DFT results

InTi4Se8 [R-3m]
functional: r2SCAN+rVV10
B$_0$: 33 GPa

orthorhombic Mo7 Re1 S16 [Amm2]
functional: r2SCAN+rVV10
largest local moment: 0.29 Bohr magnetons
magnetisation μ$_{0M}$: 0.00 T
ferromagnetic stabilization energy relative to the lowest competing magnetic order: -19 meV per magnetic atom

MgB$_2$C$_2$ [Pnnm]
functional: HSE06
calculated band gap E$_g$: 2.25 eV

chromium(II) orthosilicate [Fddd]
functional: r2SCAN
elongation of the equilibrium morphology: 1.08
Wulff shape flatness: 1.36
relative area of the most exposed facet family in the Wulff construction: 77 %
area-weighted mean surface energy from the Wulff construction: 0.90 J/m2
E$_{form}$ (5 nm NP): -2.259 eV/atom
particle sphericity from the Wulff construction: 0.88

ordered Ag$_2$Te$_{0.5}$S$_{2.5}$ [P-1]
functional: r2SCAN+rVV10
V/N: 24.2 Å³/atom

Sc$_3$Fe$_4$Ge$_4$ (001) [Immm]
functional: the study of adsorption in BEEF-vdW (on RPBE's structures)
standard deviation of the hydrogen adsorption energy over the BEEF-vdW ensemble: 0.07 eV
standard deviation of the nitrogen adsorption energy over the BEEF-vdW ensemble: 0.25 eV
BEEF-vdW error estimate for the adsorption energy of hydrogen relative to that of nitrogen: 0.23 eV

Mg$_6$SeS$_5$ [C2/m]
functional: r2SCAN
total magnetic moment per atom: 0.00 Bohr magnetons per atom

Ti$_3$Sb [Pm-3n]
functional: r2SCAN
shear modulus μ: 64 GPa
Young's modulus of elasticity: 164 GPa

HfIr$_2$ [I4$_1$/amd]
functional: r2SCAN
√⟨v_F²⟩: 5.17 10⁵ m/s
plasma frequency along the a axis: 5.48 eV
plasma energy along the b direction: 5.48 eV
plasma frequency ω$_p$ along c: 2.84 eV

K4ThO4 [P-421c]
functional: r2SCAN+rVV10
crystallographic density D$_x$: 4.13 g/cm^3
ΔE vs. competing phases: 124 meV per atom
cohesive energy of the solid: 4.55 eV/atom

Ag8Zn2Ga [C2/m]
functional: r2SCAN
formation energy: -0.01 eV/atom

Zr2SeS2 [C2/m]
functional: r2SCAN
total magnetic moment per atom: 0.00 Bohr magnetons per atom

V5P3N [P63/mcm]
functional: r2SCAN
formation energy: -0.93 eV/atom

Mn$_4$FeGe [P-6m2]
functional: r2SCAN
total magnetic moment per atom: 1.57 Bohr magnetons per atom

Nb$_3$WMo$_6$ (100) [P2$_1$/m]
functional: r2SCAN
vacuum work function: 3.57 eV

CePt$_2$B [P6$_2$22]
functional: r2SCAN
calculated band gap E$_g$: 0.00 eV

AuGa15Bi8P8 [C2]
functional: r2SCAN+rVV10
formation energy: -0.16 eV/atom

Ag$_2$MgGaF$_7$ weberite
functional: HSE06
calculated band gap E$_g$: 3.81 eV

CuHg$_2$GaS$_4$ [I-4]
functional: the study of doping limits (r2SCAN+rVV10, against HSE06's band edges)
CBM energy minus n-type Fermi-level pinning energy: 0.00 eV
lowest Fermi level attainable by p-type doping, referenced to the VBM: 0.21 eV

Hf$_3$NbO [Pm-3m]
functional: r2SCAN
crystallographic density D$_x$: 12.21 g/cm^3
ΔE vs. competing phases: 87 meV per atom
cohesive energy of the solid: 6.76 eV/atom
density of states at the Fermi energy: 0.48 per eV per atom

Er$_3$CuGa$_3$ (20-1) [C2/m]
functional: RPBE
E$_{ad}$ of C using RPBE: 1.98 eV

stannite-type silver zinc tin sulfide (001), slab: large
functional: r2SCAN+rVV10
H adsorption energy with the functional used in this calculation: 0.67 eV

Na2TiGeO5 [P4/nmm], neutral O vacancy
functional: r2SCAN with the RPA's correction
RPA-corrected oxygen vacancy formation energy: 4.41 eV

Ba$_2$Hg$_5$Sn$_3$ [Ibam]
functional: r2SCAN+rVV10
remark: 38% if the elements aren't told apart
relative area of the most exposed facet family in the Wulff construction: 25 %